ordered Hf0.5Zr0.5O2 in Pc, #7, Al incorporated on the Zr sublattice paired with Sc incorporated on the Hf sublattice, polar orthorhombic phase, Hf and Zr in alternate (001) planes, charge -1, spin 1/2, about C1 symmetry, nucleus: Sc with 7 O at 2.04 to 2.41 Å, part of the defect, 2.41 Å from the atom with the most spin; DD-PBE0 on HSE06 geometries (remark: not checked against measurements; this charge is never the stable one); nuclear quadrupole coupling constant of ⁴⁵Sc: -28.0 MHz